At the PBEsol level, ZnCdTe2 (space group Pmc21) shows an energy of mixing from CdTe and ZnTe in the P63mc structure of 6.813 meV/atom.

According to bond-order (force field), Zn<sub>3</sub>CdTe<sub>4</sub> (space group P6<sub>3</sub>mc) has an energy of mixing from CdTe and ZnTe in the P63mc structure of 0.106 meV/atom.